DFT results

crystal & space group & system & functional & volume [A^3/atom] \\
\hline
VMoIr6 & Fm-3m & - & DFT (LDA) & 14 \\
Ti$_{5}$VC$_{6}$ & P$\bar{3}$m1, No. 164 & - & r2SCAN+rVV10 & 10 \\
ordered Sn$_{0.75}$Ge$_{0.25}$C & Amm2, No. 38 & - & SevenNet-l3i5 (machine-learned potential) & 16 \\
Sc$_{2}$HfPt$_{2}$ & P$\bar{3}$m1, No. 164 & - & DFT-r2SCAN & 20 \\
La$_{2}$Al$_{2}$Se & R$\bar{3}$m, No. 166 & - & DFT-r2SCAN & 27 \\
Tl$_{2}$HgSiSe$_{4}$ & I$\bar{4}$2m, No. 121 & under 2 GPa pressure & DFT-r2SCAN & 26 \\
Ti$_{4}$IrAu & P4/mmm, No. 123 & - & DFT-PBEsol & 16 \\
ordered GaP$_{0.2}$As$_{0.6}$Sb$_{0.2}$ & R3m, No. 160 & +2.25% axial strain in the [11$\bar{2}$0] direction & DFT-r2SCAN & 24 \\
LiMgBN2 & I-4m2 & - & PET-OMAD-S (machine-learned potential) & 13 \\
ordered Ge$_{0.25}$Si$_{0.75}$ & R3m, No. 160 & - & DFT-PBEsol & 21 \\
RuNiZnGa & F-43m & - & DFT-r2SCAN & 13 \\
NiPt$_{2}$Ag$_{3}$Bi$_{6}$ & R$\bar{3}$, No. 148 & - & r2SCAN+rVV10 & 23 \\